| Compound | System | Theory | Remark | Result |
|---|---|---|---|---|
| otherwise uncovered (110) surface of InP | reaction AsH2* + H* → AsH* + H2(g) (elimination from an adsorbed fragment; the group's H leaves with the other site's H, and its As atom bonds to that site) at two bonded surface atoms (In-AsH2 and P-H), surface cell area 1.47 nm² | HSE06-D3(BJ)//r2SCAN+rVV10 | not checked against measurements; the surface rearranged as it relaxed | energy change of reaction, final state = separated products 1.07 eV; ΔE_rxn (adsorbed products, before desorption) 1.01 eV; energy cost of desorbing the gaseous product from the surface 0.06 eV |
| hydroxylated α-cristobalite SiO2(101) (single silanols, 4.9 OH/nm²) | reaction Sn-O-H* + Zr(NMe2)4 → Sn-O-Zr(NMe2)3* + HNMe2 (next cycle's ligand exchange; following O-H* + SnCl4 → O-SnCl3* + HCl and then O-SnCl3* + H2O → O-SnCl2(OH)* + HCl and then O-SnCl2(OH)* + H2O → O-SnCl(OH)2* + HCl and then O-SnCl(OH)2* + H2O → O-Sn(OH)3* + HCl; the grafted Sn is bonded to one O and one OH of the surface), 1.63 nm² surface cell | r2SCAN+rVV10 | the starting surface has a lower form | reaction-induced change in the cell's outward surface dipole, with any gaseous byproduct removed, relative to the surface before the step 0.55 e Å |
| oxidation of the Si–Ge bond in the SiGe cluster model Si(GeH3)(OH)2-GeH3 by HO2⁻ in water | 6 more waters included explicitly, 1 mol dm⁻³ etchant, oxidation proceeds stepwise | PBE0-D3(BJ)/SMD//B3LYP-D4 | this method missed its lab check | free energy of the pre-reaction complex with respect to the isolated reactants at 25 °C -20.0 kJ/mol; first transition-state free energy referenced to the reactants at infinite separation (silicon–oxygen bond formation, 25 °C) 27.4 kJ/mol; Gibbs free energy of the intermediate (adduct) relative to the separated reactants at 25 °C 1.4 kJ/mol; Gibbs free energy of TS2 (Ge–O bond formation, Si–Ge and O–O bond cleavage, H transfer) relative to the separated reactants at 25 °C 11.3 kJ/mol; G(product complex) − G(separated reactants) at 25 °C -453.9 kJ/mol |
| the aqueous cleavage of the B-O bond of B(OH)2-OSi(OH)3 (a cluster model of borosilicate glass) by F⁻ | no further explicit waters, etchant at 1 mol/L, associative path | r2SCAN-D4/SMD//B3LYP-D4 | this method missed its lab check; the change with temperature is unreliable; with so few waters the barrier may be far off | log₁₀(k_TST/s⁻¹) per bond (80 °C, [etchant] = 1 M) 1.0 |
| NH-precovered Ir(211) (9.1 NH per nm²) with adsorbed NH2NH | 1.09 nm² surface supercell | r2SCAN+rVV10//rev-vdW-DF2 | the same calculation in rev-vdW-DF2 missed its lab check on clean surfaces; the layer rearranges into a higher form than its reference, and a lower one may exist | formation energy (reference species: NH3(g), H2(g)) 1.31 eV; ΔΔE_ads vs. clean surface (positive = weaker binding) 1.32 eV |
| the transition state of the gas-phase protolysis Rh(EtCp)(cod) + HCl → Rh(cod)Cl + EtCpH | singlet path; EtCpH: 1-ethylcyclopentadiene, cod: 1,5-cyclooctadiene | ωB97X-D3(BJ) | - | length of the Rh-C bond being cleaved 2.21 Å; Rh–C Mayer BO (bond being broken) 1.75; length of the H-Cl bond being cleaved 1.85 Å; H–Cl Mayer BO (bond being broken) 0.33; length of the forming Rh–Cl bond 3.56 Å; Mayer bond order of the incipient Rh···Cl bond 0.13 |
| zinc-blende BN | nickel dopant on a boron site (NiB), charge +1, spin 1, about Cs symmetry, nucleus: B with 4 N at 1.55 to 1.57 Å, 2.58 Å from the atom with the most spin | r2SCAN on HSE06 geometries | in a test radical the isotropic part was over 25% off the all-electron value | isotropic ¹¹B hyperfine coupling constant -4.48 MHz; dipolar hyperfine coupling T of ¹¹B (A∥ = a_iso + 2T) 1.08 MHz |
| indium zinc oxide (amorphous, 1 In per 2 Zn) | O atom (bonded to 1 In and 3 Zn; 3.12 Å from the defect) at an O vacancy holding two H (charge 0; as two H on metals; the missing O was bonded to 2 In and 2 Zn; nearest metals Zn at 1.9 Å, In at 2.4 Å, Zn at 2.6 Å, In at 2.8 Å and Zn at 3.0 Å) | r²SCAN | not checked against measurements; a learned potential made the glass; with the core hole its sign may differ | O 1s binding energy shift without final-state effects, relative to the O average in the defect-free film -0.18 eV; initial-state ΔBE(O 1s) vs. the same atom without the defect 0.17 eV |